DFT results

PET-OMat-S (machine-learned potential) run on A15 Nb3Au, (111) biaxial strain, ε∥ = +3%, ε⊥ = 0 finished: energy relative to the unstrained cell = 32.06 meV/atom, mean in-plane stress, positive in tension = 9.019 GPa
r²SCAN+rVV10+SOC run on Sn3Pt2S8Se2 in P3m1, no. 156, -1% uniaxial strain parallel to [11-20] finished: energy relative to the unstrained cell = 0.943 meV/atom, uniaxial stress, positive in tension = -1.387 GPa
GGA-PBEsol run on MgLi2SiTe4 in I-42m, no. 121, +2% uniaxial strain parallel to [100] finished: energy relative to the unstrained cell = 0.747 meV/atom, uniaxial stress, positive in tension = 0.418 GPa
LDA run on TiS3 in Cmcm, no. 63, (010) in-plane biaxial strain of +0.75% finished: energy relative to the unstrained cell = 1.064 meV/atom, mean in-plane stress, positive in tension = 1.291 GPa
LDA run on wurtzite MgSe in P63mc, +2.25% uniaxial strain along [1-100] finished: energy relative to the unstrained cell = 1.634 meV/atom, uniaxial stress, positive in tension = 0.986 GPa
GGA-PBEsol run on Li2CdSnBr6 in R3, no. 146, (10-10) in-plane biaxial strain of +0.75% finished: energy relative to the unstrained cell = 0.353 meV/atom, mean in-plane stress, positive in tension = 0.281 GPa
r²SCAN run on Mg7S2Se3Te2 in R3m, +1% biaxial strain in the (0001) plane finished: energy relative to the unstrained cell = 1.470 meV/atom, mean in-plane stress, positive in tension = 0.858 GPa
PET-OMat-S (machine-learned potential) run on ScInN2 in P3m1, no. 156, -4.5% uniaxial strain parallel to [1-100] finished: energy relative to the unstrained cell = 13.56 meV/atom, uniaxial stress, positive in tension = -5.966 GPa
r²SCAN+rVV10+SOC run on Ce2N2Se in P-3m1, no. 164, (0001) in-plane biaxial strain of -3% finished: energy relative to the unstrained cell = 26.37 meV/atom, mean in-plane stress, positive in tension = -8.092 GPa
r²SCAN run on akimotoite (MgSiO3) in R-3, no. 148, +1.5% uniaxial strain parallel to [1-100] finished: energy relative to the unstrained cell = 2.337 meV/atom, uniaxial stress, positive in tension = 5.665 GPa
HSE run on CoPt8 in I4/mmm, -0.75% biaxial strain in the (001) plane (remark: doubtful) finished: energy relative to the unstrained cell = 1.553 meV/atom, mean in-plane stress, positive in tension = -2.060 GPa
optB88-vdW run on SrRu2O6 in P-31m, no. 162, (10-10) in-plane biaxial strain of +1.6% finished: energy relative to the unstrained cell = 2.475 meV/atom, mean in-plane stress, positive in tension = 1.836 GPa
GGA-PBEsol run on Cd6SeS3Te2 in C2, +2.4% shear strain between [100] and [010] finished: energy relative to the unstrained cell = 1.068 meV/atom, shear stress = 0.506 GPa
r²SCAN run on B4PAsSb2 in I-42m, no. 121, (001) in-plane biaxial strain of +1.5% finished: energy relative to the unstrained cell = 5.613 meV/atom, mean in-plane stress, positive in tension = 3.884 GPa
MACE-MPA-0+D3(BJ) (machine-learned potential) run on wolframite-type NiMoO4 in P2/c, -3% biaxial strain in the (001) plane (remark: not the ground state) finished: energy relative to the unstrained cell = 18.39 meV/atom, mean in-plane stress, positive in tension = -9.505 GPa
PBEsol+D3(BJ) run on AgAlO2 in P63/mmc, +3% uniaxial strain along [0001], other dimensions held finished: energy relative to the unstrained cell = 14.64 meV/atom, uniaxial stress, positive in tension = 14.02 GPa